Formula	Space group	Case	Functional	Remark	Result
chlorine on Co sites in the B20 CoSi(001) / N-terminated TiN(111) coincidence interface	-	1 solute per 1.15 nm², 6:15 surface unit cell match, twist angle 0°, TiN strain 1.5% and -2.4%	r2SCAN	not checked against measurements; an idealized interface, with no sites tried inside the TiN; may not be fully relaxed; the host has moments that may be an artifact; the interface was relaxed in a higher electronic state	free-surface segregation energy from a substitutional site in bulk CoSi (negative if bound) (solute on the CoSi fracture surface) -7.89 eV
amorphous indium gallium zinc oxide with an atomic ratio of In:Ga:Zn = 3:1:2	-	In atom (bonded to 5 O; 3.78 Å from the defect) at an O vacancy holding two H (charge 0; as two H on metals; the missing O was bonded to 2 In and 1 Ga; nearest metals In at 1.8 Å, Ga at 2.1 Å, In at 2.4 Å, Ga at 3.1 Å and Zn at 3.4 Å)	r2SCAN	not checked against measurements; a learned potential made the glass; includes a lasting rearrangement of the glass; with the core hole its sign may differ	initial-state In 1s binding-energy shift (relative to its element's mean in the defect-free film) 0.33 eV; initial-state In 1s binding-energy shift (relative to the same atom without the defect) 0.15 eV
thermal ALD of IrAl on Al/Ir-terminated IrAl(110) from IrCp(CO)2, then AlCl3, then H2	-	doses: 10 Pa for 2 s then 100 Pa for 10 s then 100 Pa for 10 s, with 5 s purges	a mean-field microkinetic model on rev-vdW-DF2 (worse than guessing on published processes)	this model missed its lab check; the model has no sink for the precursor's carbon, so any that stays limits growth; self-limited growth, off the film's composition, with solid C favoured	net Al growth per cycle (400 °C) 0.79 atoms/nm²; net Ir growth per cycle (400 °C) 2.8 atoms/nm²
β-Si3N4	P63/m	C in an interstitial position, charge +1, C1 symmetry, local vibrational mode: the highest of 2, mainly a stretch of N-C	r2SCAN	-	harmonic wavenumber 1375 cm-1; harmonic wavenumber (¹³C in place of ¹²C at the defect's C) 1344 cm-1; harmonic wavenumber (¹⁵N in place of ¹⁴N at an N 1.36 Å from the defect's C) 1359 cm-1
α-cristobalite SiO2(101) surface with 4.9 single silanols/nm²	-	etch step (*NH)(*O)2SiF + HF(g) + NH3(g) → (*NH)(*O)SiF2 + *OH + NH3(g) (HF breaking the Si-O back bond, with NH3 as the proton's relay; NH in place of one of the site's O neighbours), 1.63 nm² slab model	r2SCAN+rVV10	-	change in the cell's outward dipole (after the step, with any gaseous product gone, from the surface before the step) -0.03 e Å
B82-Zr2Al	P63/mmc	-	rev-vdW-DF2	-	volume 20.3 Å³ per atom
non-crystalline HfO2 with 6.7 surface OH groups per square nanometer	-	reaction O-[C5H13O2Si]* + HfCp2Me2 → O-Hf(C5H5)2Me* + [C5H13O2Si]Me* (HfCp2Me2 = bis(cyclopentadienyl)dimethylhafnium) at a full inhibitor layer of trimethoxy(propyl)silane (bound by Si(nPr)(OMe)3 + H* → SiC5H13O2* + CH4O; 2.5 per nm²), less one molecule per cell,, cell footprint 1.19 nm², gas pressure set to 10 Pa	transition-state theory on ωB97M-V//r2SCAN+rVV10	not checked against measurements; an unconfirmed saddle; one patch of a glass that a learned potential made; with estimated vibrations	log10 of the rate constant of the reaction from the adsorbed state in s⁻¹ (250 °C) -9.0
reaction Cu(acac)2* → Cu(CH3C(O)CHC(CH2)O)(acac)* + H* on Al-terminated θ-CuAl2(001) precovered with 5.5 CH3 per nm²	-	1.83 nm² cell, acac: acetylacetonate	rev-vdW-DF2	the surface itself rearranges; the layer rearranges into a higher form than its reference, and a lower one may exist	C-H distance in the transition state (breaking bond) 1.63 Å; magnitude of the transition state's imaginary frequency (rigid slab) 981 cm-1; net Bader charge on the adsorbate in the transition state -3.05 e; zero-point correction to the forward barrier -0.16 eV
amorphous In-Ga-Zn oxide (In:Ga:Zn = 4:1:1)	-	O atom (bonded to 2 In and 1 Ga; to 2 In, 1 Ga and 1 Zn without the defect; 2.67 Å from the defect) at an O vacancy holding two H (charge 0; as two H on metals; the missing O was bonded to 2 In, 1 Ga and 1 Zn; nearest metals Ga at 2.0 Å, In at 2.4 Å, Zn at 2.4 Å, In at 2.5 Å and In at 3.2 Å)	r2SCAN	not checked against measurements; a learned potential made the glass; with the core hole its sign may differ	initial-state O 1s binding-energy shift (relative to its element's mean in the defect-free film) -0.12 eV; initial-state O 1s binding-energy shift (relative to the same atom without the defect) -0.39 eV
Ir (single atom) / free-standing pristine hexagonal SiO2 bilayer	-	-	RPBE on r2SCAN+rVV10 geometries	the same calculation in r2SCAN+rVV10 missed its lab check	binding energy (at its deepest site, against the free atom, positive if bound) 0.60 eV
gas-phase dissociation InF3(NCMe)⁻ (in loosely held pieces) → InF2(NCMe) + F⁻	-	NCMe: acetonitrile	ωB97M-V//ωB97X-D3(BJ)	not checked against measurements	dissociation energy at 0 K 3.40 eV
O vacancy in amorphous Ga–Zn–O with a cation ratio Ga:Zn of 2:1	-	mean across sites	HSE06	a learned potential made the glass; not checked against measurements; in r2SCAN it would probably ionise first at most sites; a larger cell would probably lower r2SCAN's barrier at some sites	lowest single-hop barrier (charge 0, the vacancy moves) 1.84 eV
fcc Ir(001)/Ir(001) interface with 6.8 × 10¹⁴ O atoms/cm² between the two sides	-	bottom-to-top order, close-packed directions parallel	PBEsol	the same calculation in r2SCAN missed its lab check; an idealized interface	work of separation (at the weakest cut) 3.90 J/m²
clean (010) face of orthorhombic NiSi (Pnma, shortest axis b)	-	C atom (bonded to 3 H and C) of intact adsorbed EtSH, surface concentration Γ = 0.89 nm⁻²	PBEsol ΔSCF on r2SCAN+rVV10 geometries	not checked against measurements; the thin slab distorts; the surface is metastable, as it has a lower form; at best metastable, as a reacted form is lower; the hole is probably overscreened in this small cell	core-level C 1s binding-energy shift (relative to C bonded to 3 H and C in gaseous EtSH, after adding the adsorbate-free surface's work function) -1.09 eV
single Al atom on defective monolayer h-BN (free-standing, single B vacancy)	-	adsorption site, 71-atom periodic sheet	r2SCAN+rVV10	-	highest filled level relative to the vacuum (on the atom's side) -5.85 eV; lowest empty level relative to the vacuum (on the atom's side) -1.34 eV
substitutional Si at the Ta site 3.3 Å below the surface of Si-terminated TaSi2(10-12)	-	-	rev-vdW-DF2	metastable, as a structure with a displaced host atom lies lower	height of Si above the clean surface's top atoms -3.16 Å; displacement of Si from the lattice site 0.78 Å; distance from Si to the nearest Si 2.40 Å; distance from Si to the nearest Ta 2.73 Å; Bader charge of Si -0.19 e; largest displacement of a host atom 0.34 Å